compound	symmetry	case	method	remark	maximum change in position of a host atom [angstrom]
hexagonal lanthanum oxide	-	neutral Cu(i), simulation box of 30 atoms	PBEsol	-	0.188
zircon-type BNbO4	-	neutral O(i), simulation box of 36 atoms	PBEsol	-	0.843
rhombohedral iron(III) fluoride	-	neutral Kr(i), simulation box of 32 atoms	r²SCAN	not the ground state	0.593
HCrO2	Pm	neutral H interstitial, 32-atom cell	PBEsol	-	0.516
α-lithium iodate	-	neutral Va(O), simulation box of 30 atoms	PBE	-	0.287
CdMgSSe	R3m	neutral H interstitial, 28-atom cell	PBE	-	0.497
Pd5InP	#123	neutral P(i), simulation box of 28 atoms	PBE	-	0.103
CdZnGe2O6	#146	neutral Cd(i), simulation box of 40 atoms	PBEsol	-	0.430
Sn2S3Se	#156	neutral Sn(i), simulation box of 24 atoms	PBE+D3(BJ)	-	0.337
manganese diboride	#191	neutral H(i), simulation box of 24 atoms	PBEsol	-	0.076
Sn2S3Te	#46	neutral O(i), simulation box of 24 atoms	r²SCAN	-	0.626
15R-SiC	R3m	neutral C interstitial, 40-atom cell	PBE	-	0.618
rock-salt TiN	Fm-3m	neutral H interstitial, 32-atom cell	PBE	-	0.179
octalithium plumbate	#148	neutral Li(i), simulation box of 30 atoms	PBEsol	doubtful: the result may have an error that comes from the set-up or the analysis	1.897
zinc-blende GaBi	F-43m	neutral Cu interstitial, 32-atom cell	PBE	-	0.136
Si2SnGe	#25	neutral H(i), simulation box of 24 atoms	r²SCAN	-	0.528
SnGe2	#156	neutral F(i), simulation box of 24 atoms	PBE	-	0.040
SnGeO2	P4/nmm	neutral H interstitial, under -0.75% of biaxial strain in the (001) plane, 32-atom cell	rev-vdW-DF2	-	0.419
Pb2AlNbO6	#6	neutral H(i), simulation box of 30 atoms	r²SCAN	-	0.227
CdBe4S3Se2	#8	neutral O(i), simulation box of 30 atoms	r²SCAN	-	0.380
ScInSi2O7	#5	neutral Va(O) (site 2 of 4), simulation box of 33 atoms	r²SCAN	-	0.840
GeSi7	#146	neutral Ge(i), simulation box of 32 atoms	PBEsol	-	0.999
In4PAs2Sb	Cmmm	neutral P interstitial, 32-atom cell	PBEsol	-	0.475
zinc-blende gallium nitride	-	neutral N(i), simulation box of 32 atoms	PBEsol	-	0.649
CoAgSi4	#166	neutral Ag(i), simulation box of 24 atoms	PBEsol	-	1.224
Pt2CuAl6	#164	neutral Cu(i), simulation box of 36 atoms	r²SCAN	-	0.082
EuCoPdAl9	#187	neutral Pd(i), simulation box of 24 atoms	PBEsol	-	0.610
wurtzite magnesium oxide	-	neutral O(i), simulation box of 36 atoms	PBEsol	-	0.716
cuprite cuprous oxide	-	neutral O(i), simulation box of 24 atoms	PBEsol	-	0.405
aluminum hydride	#58	neutral Cu(i), simulation box of 48 atoms	PBE	-	1.003
LiFeTiO4	#5	neutral O(i), simulation box of 28 atoms	PBE	-	0.684
Ga2NAs	#156	neutral As(i), simulation box of 32 atoms	PBE	-	2.172